crystal & symmetry & system & method & mean electronic relative permittivity & long-wavelength refractive index (mean over directions) \\
\hline
CsRbLi2Hg2Se4 & Cmm2 & on the lattice of CsRbLi2Hg2Te4 & r2SCAN+D3(BJ)-ATM & 3.856 & 1.964 \\